- amorphous In-Zn oxide (In:Zn = 1:1), O atom (neighbours Zn at 2.02 Å (which has 5 O), In at 2.17 Å (5 O), In at 2.18 Å (5 O), Zn at 2.29 Å (4 O); 2.66 Å from the defect) at an O vacancy (charge 0; the missing O was bonded to 2 In and 2 Zn; nearest metals In at 1.7 Å, In at 2.0 Å, Zn at 2.1 Å, Zn at 2.5 Å and In at 3.6 Å), 1 eV broadening, energy scale calibrated to ZnO's measured peak: r2SCAN with half a core hole (remark: not checked against measurements; a learned potential made the glass) oxygen K-edge photoabsorption cross section at peak 1 of 3 1.00 Mb, oxygen K-edge photoabsorption cross section at peak 2 of 3 0.94 Mb, oxygen K-edge X-ray absorption cross section at peak 3 of 3 0.79 Mb
- amorphous InGaZnO4 surface with 6.9 OH groups per nm², band of the Ga-O stretch of O bonded to Ga, In and Zn (mixed with the Zn-O stretch of O bonded to two Ga and two Zn; one mode per cell) at the reacting site after the step O-H* + ZnEt2 → O-ZnEt* + C2H6, supercell cross-section 1.2 nm²: r2SCAN+rVV10 (remark: not checked against measurements; one small patch, and a learned potential made the glass; noisy force constants; the product may have lower forms; less sure, as it couples to atoms that were held) integrated IR absorption intensity per cell, polarised along the surface normal 20 km/mol
- bare GeO2(110) in the rutile structure, ordered monolayer of the alcohol C8H18O (R-OH → RO* + H*, R = octyl, H* on a surface anion): rev-vdW-DF2 (remark: this kind of calculation missed its lab check; sensitive to the slab's thickness; at one density or more, protons moved, so the layer isn't quite the equation's product) surface coverage that minimizes the energy per molecule (out of 2.8, 3.74 and 4.2) 2.80 molecules/nm²
- Se2W, selenium recoil atom, 2H polytype, bonded to 3 W, 150-atom supercell at 0 K, r2SCAN+rVV10 lattice, recoil along [0.8 -1 0.2 -0.14], 60° off a bond direction, passing 1.5 Å from the Se atom 3.0 Å ahead, single trajectory at 15.7 eV recoil: r2SCAN molecular dynamics (remark: may be off, as a trajectory didn't conserve energy well) instantaneous KE of the primary recoil (t = 62.92 fs) 4.28 eV, instantaneous KE of the primary recoil (t = 91.9 fs) 1.59 eV, instantaneous KE of the primary recoil (t = 141.38 fs) 0.42 eV, instantaneous KE of the primary recoil (t = 209.96 fs) 0.07 eV, instantaneous KE of the primary recoil (t = 314.96 fs) 0.72 eV, instantaneous KE of the primary recoil (t = 464.96 fs) 0.08 eV
- sinoite (N2OSi2), carbon-carbon pair (C_N–C_N), energetically preferred configuration in each charge state: HSE06 (remark: not checked against measurements) trap level Et − Ev (+2/0) 0.59 eV, ∂(ε(+2/0) − E_VBM)/∂P 17 meV/GPa, pressure coefficient of the energy separation from the (+2/0) level up to the CBM 41 meV/GPa
- thermal ALD HfSi (substrate: HfSi(210) with b < c < a, termination: Si, pulse order: HfI4, Si2H6), doses: 10 Pa for 2 s then 100 Pa for 10 s, with 5 s purges: a mean-field microkinetic model on RPBE//rev-vdW-DF2 (worse than guessing on published processes) (remark: this model missed its lab check; some by-products' volatility is assumed; no growth of HfSi; that may be false, as this functional puts deposition too far uphill) net Hf GPC at 400 °C 0.00 atoms/nm², net Si GPC at 400 °C 0.0067 atoms/nm²
- sphalerite (SZn), gallium in an interstitial position, in the most stable geometry along its diffusion pathway: HSE06 (remark: a rival form or path lies close; not checked against measurements) trace of the relaxation volume tensor for q = +3, EF at the VBM 30.2 Å3, charge-state +3 relaxation volume, Fermi level pinned to the conduction band edge 60.5 Å3
- OH-terminated α-cristobalite SiO2(101) with 4.9 OH nm⁻² as single silanols, reaction O-Pd(acac)* + HCOOH → O-Pd(O2CH)* + Hacac (co-reactant's ligand exchange; following O-H* + Pd(acac)2 → O-Pd(acac)* + Hacac; the grafted Pd is bonded to one O and one OH of the surface), slab area 1.63 nm² per cell: transition-state theory on r2SCAN+rVV10 (remark: this method missed its lab check on barriers; the products lie above the transition state) log10 of the pseudo-first-order rate constant (s⁻¹) for reaction of a free site with the gas at 1 Torr and 200 °C -2.7, log10 of the pseudo-first-order rate constant (s⁻¹) for reaction of a free site with the gas at 1 Torr and 300 °C -2.1, log10 of the pseudo-first-order rate constant (s⁻¹) for reaction of a free site with the gas at 1 Torr and 400 °C -1.6, log10 k for the surface reaction of the adsorbed reactant (k in s⁻¹, 100 °C) -4.0, log10 k for the surface reaction of the adsorbed reactant (k in s⁻¹, 200 °C) -0.4, log10 k for the surface reaction of the adsorbed reactant (k in s⁻¹, 300 °C) 1.9
- bilayer of GaSe-type Ga2SeTe (Se-Ga-Ga-Te from the bottom) with its upper layer shifted 7/12 of the cell's long diagonal from AbbA AbbA stacking, sites lettered from the bottom, anions in capitals, AbbA BccB is at 1/3: r2SCAN+rVV10 (remark: not checked against measurements) ΔE_stack w.r.t. AbbA BccB 12.46 meV per unit cell, interlayer separation measured between the facing planes of atoms 3.511 angstrom, electrostatic potential of the top vacuum region relative to the bottom one 698.9 mV
- Ta (space group Im-3m), Pd_Ta at a ⟨100⟩-type edge dislocation, b = ⟨100⟩, ξ ∥ ⟨011⟩, (011) glide plane, defect repeated periodically every 9.3 Å along the line: RPBE on PBEsol geometries (remark: the same calculation in r2SCAN missed its lab check) defect–dislocation binding energy, positive for attraction 0.77 eV
- the gas-phase oxidative addition RhH(CO)3 + HBr → RhH2Br(CO)3: PBE0-D3(BJ)//ωB97X-D3(BJ) (remark: the same calculation in ωB97M-V missed its lab check on activation energies) activation enthalpy at 298 K relative to the separated reactants on the singlet surface 8.1 kJ/mol
- Si0.5Ge0.5(100)-(2×1), with one H on each dimer atom, etch step H2O2(g) → H2O (near the surface, with no covalent bond to it) + O (on its neighbour Si and a further Si), with the surface's Si-Si parted (the first reaction of H2O2 near the Ge-Si back bond of (*Si)2(*SiH)GeH), near the site: one Si atom starts bonded to Si at 2.35, Ge at 2.38, Ge at 2.40, Ge at 2.41 Å, 1.22 nm² cell: r2SCAN+rVV10 (remark: this method missed its lab check on barriers; another bond may react more easily; one random arrangement of the alloy) Ea from the adsorbed state 0.59 eV, transition state energy with respect to the separated reactants 0.29 eV, reverse reaction barrier 5.38 eV, highest overall barrier between any state and a later state on the energy profile 0.59 eV
- F solutes at the symmetric Σ3 (111)[1-10] tilt boundary in bcc W, interstitial dopant, areal concentration 2.87×10¹⁸ m⁻²: LAK + Landauer transport (remark: the same calculation in r2SCAN missed its lab check on pure metals' clean boundaries; the solute changed the boundary's structure; the functionals differ widely on the added resistance; may not be converged) segregation-induced change in GB specific resistance -0.060 fΩ m², RA 1.61 fΩ m², average probability of electron reflection 54.3 %, area-normalised Landauer conductance, G/A 0.3367 ×10¹⁵ S/m²
- gaseous RuO(CH3CH(CH3)O)F3: ωB97M-V//ωB97X-D3(BJ) multiplicity of the electronic ground state 1
- CHCCHC adsorbed on θ-CuAl2(101) (Al/Cu-terminated): RPBE//rev-vdW-DF2 (remark: the same calculation in rev-vdW-DF2 missed its lab check) ΔEf [CH4(g)/H2(g) reference] 7.80 eV
- Ga_i near the a-HfO2/a-In3GaZn2O8 interface, 7.0 Å into the amorphous In3GaZn2O8 from interface 2, bonded to 4 O at charge +3, Fermi level at the VBM of amorphous In3GaZn2O8, against α-Ga: HSE06 (remark: one site in one model; a hybrid's energy for a metal is a doubtful reference; not checked against measurements) defect formation energy in charge state +3 -7.36 eV
- gas-phase reaction La(OMe)3 → La(OMe)2 + OMe: a collision-limit estimate on ωB97M-V//PBE0-D3(BJ) (remark: not checked against measurements) maximum possible log10 k∞ at 200 °C, k∞ in s⁻¹ -31.5, maximum possible log10 k∞ at 300 °C, k∞ in s⁻¹ -22.8, maximum possible log10 k∞ at 400 °C, k∞ in s⁻¹ -16.6
- nonpolar orthorhombic Pbcn HfO2 co-doped with 3.12% Y on the cation sublattice and 1.56% H on the anion sublattice, relaxed lattice parameters and positions (zero stress), one Hf31YO63H SQS, no configurational averaging: r2SCAN+rVV10 unit-cell volume per cation site 36.48 Å3
- ferroelectric Pca2_1 HfO2(111) film sandwiched between Ru(0001) electrodes under short-circuit conditions, 6 cation planes thick, hcp Ru strained to fit the film, abrupt single-domain model, polarization counted from cubic fluorite, with 1/2 O added for each outermost cation at its top interface, polarized toward the top interface: LDA on r2SCAN+rVV10 geometries (remark: the same calculation in HSE06 missed its lab check) electron barrier Φe at the interface with negative bound polarization charge 1.85 eV, Schottky barrier for electrons ΦBn (P toward the contact) 2.35 eV, hole barrier height for polarization directed away from the interface 2.49 eV, hole Schottky barrier height with polarization pointing toward the interface 1.99 eV
- SiH2Cl adsorbed on Ni/Si-terminated NiSi(111) precovered with 6.9 Cl per nm², 1.16 nm² cell: r2SCAN+rVV10//rev-vdW-DF2 (remark: the same calculation in rev-vdW-DF2 missed its lab check on clean surfaces) E_form (ref. SiH4(g), HCl(g), H2(g)) -1.34 eV, change in E_ads with respect to the pristine surface (positive = less strongly bound) 0.54 eV
- Mo (space group Im-3m), interstitial C paired with Ru substituting for Mo, supercell, N_sites = 108: RPBE on rescaled r2SCAN geometries (remark: not checked against measurements) binding energy of the lowest-energy configuration found (positive = attractive) 0.422 eV
- the reaction COOH* → CO2* + H* on Ru(10-15) precovered with 8.9 CO per nm², 1.35 nm² cell: harmonic transition-state theory on RPBE//rev-vdW-DF2 (remark: the layer rearranges into a higher form than its reference, and a lower one may exist; the search may have missed a lower arrangement of the layer) lg(k_fwd/s⁻¹) at 200 °C -2.6, lg(k_fwd/s⁻¹) at 300 °C 0.1, lg(k_fwd/s⁻¹) at 400 °C 2.0, log10(k_rev/s⁻¹) at 300 °C, per site at unit coverages 1.0
- B2H6 adsorbed on an amorphous HfO2 surface carrying 6.7 F per nm², adsorbed as the whole molecule, 0.84 per square nanometre: RPBE-D3//r2SCAN+rVV10 (remark: not checked against measurements; one small patch, and a learned potential made the glass; the surface is metastable, as it has a lower form) adsorption energy, defined as E(adsorbate/surface) − E(surface) − E(free adsorbate) -0.44 eV
- the gas-phase dissociation ZnMe(SiMe3) → Zn(SiMe3) + CH3: CCSD(T)//ωB97X-D3(BJ) (remark: not checked against measurements) 0 K bond dissociation energy 3.04 eV
- solid Os(C5H4Br)(C5H5) (C5H4Br has SMILES Brc1ccc[cH-]1), hypothetical P21/m molecular crystal with 2 formula units in the primitive cell, packing taken from the Ru analog: rev-vdW-DF2 (remark: this method missed its lab check on differences between like compounds; probably too high, as the crystal has no thermal expansion or disorder) molar entropy of sublimation at T = 298 K and p = 1 bar 206 J/(mol K)
- CuAu-I ordered InGaAs2 (space group P-4m2), S on As's site next to a vacancy of In, an ordered alloy, in its lowest form at each charge: HSE06 (remark: not checked against measurements) minimum principal component of the elastic dipole tensor, charge state -2, Fermi level at the valence band maximum (positive for expansion) -13.6 eV, middle eigenvalue of the elastic dipole tensor, charge state -2, EF at the valence band maximum (positive for lattice expansion) -13.1 eV, largest elastic dipole eigenvalue at charge -2, Fermi energy at the valence-band maximum (positive if the lattice expands) -5.2 eV
- A-La2O3, nickel atom occupying a lanthanum lattice site, total spin moment of 2 μB in the -1 charge state and 1 μB in the -2 charge state, with a metastable structure in the -2 charge state: HISS (remark: it has rearranged away from the named sites; one vibration describes it poorly; the host also self-traps holes; such barriers missed their lab check, and real ones can be far lower) hole capture barrier from Marcus theory (initial charge state -2) 1.04 eV
- Al7N8Sc (space group Cm), lithium atom occupying an aluminum lattice site, atomically ordered alloy, substitution at the 2a Wyckoff site, 4 neighbouring N atoms, average site–N distance 1.91 Å: DD-RSH-CAM (remark: this charge state isn't settled) nearest-neighbour Li–N distance, charge state +4 1.94 angstrom, distance of the Li atom from the lattice site, charge +4 0.60 angstrom, nearest-neighbour Li–N distance, charge state +3 1.87 angstrom, distance of the Li atom from the lattice site, charge +3 0.82 angstrom, nearest-neighbour Li–N distance, charge state +2 1.90 angstrom, distance of the Li atom from the lattice site, charge +2 0.69 angstrom
- amorphous Ga-Zn-O with Ga:Zn = 2:1, O atom (bonded to 3 Ga; 3.14 Å from the defect) at an O vacancy (charge +2; the missing O was bonded to 2 Ga and 1 Zn; nearest metals Ga at 2.0 Å, Ga at 2.3 Å, Zn at 2.5 Å, Ga at 3.1 Å and Ga at 3.4 Å): HSE06 on r2SCAN geometries (remark: such values missed their lab check; a learned potential made the glass; includes a lasting rearrangement of the glass) oxygen-17 quadrupolar coupling C_Q 6.36 MHz
- the reaction HCOOH* → COOH* + H* on Rh(111) precovered with 9.9 F per nm², 1.01 nm² cell: rev-vdW-DF2 (remark: the barrier may be too high, as the path starts above the reactants' lowest state) C-H separation at the saddle point for the dissociating bond 1.32 angstrom, ν_imag of the transition state (magnitude, slab frozen) 107 cm^-1, transition-state net Bader charge of the adsorbate 0.17 e, zero-point vibrational energy correction to the forward reaction barrier -0.12 eV
- aqueous cleavage of the Si-O bond of Si(CH=CH2)(CH3)2-OSiH3 (a cluster model of a silylated oxide or low-k film) by HF2⁻, plus 3 explicit H2O, etchant conc. 1 M, proceeding associatively: PBE0-D3(BJ)/SMD//B3LYP-D4 (remark: this method missed its lab check) Gibbs free energy of the reactant complex relative to the separated reactants at 25 °C 27.6 kJ/mol, first transition-state Gibbs energy referenced to infinitely separated reactants (silicon–fluorine bond formation and 2 hydrogen transfers, 25 °C) 84.0 kJ/mol, ΔG(INT) vs. separated reactants (adduct, 25 °C) 75.7 kJ/mol, ΔG(TS2, Si–O cleavage + H transfer) vs. separated reactants at 25 °C 78.8 kJ/mol, free energy of the product complex with respect to the isolated reactants at 25 °C 29.3 kJ/mol
- the aqueous equilibrium [V(NH3)(H2O)5]³⁺ ⇌ [V(NH3)(OH)(H2O)4]²⁺ + H⁺: ωB97M-V/SMD//B3LYP-D4 with 12 explicit outer waters (remark: this method missed its lab check; the method's mean absolute error on like measurements is 1.6 log units) −log₁₀ Ka (T = 25 °C) 0.1, ΔG°_rxn(25 °C) 0.5 kJ/mol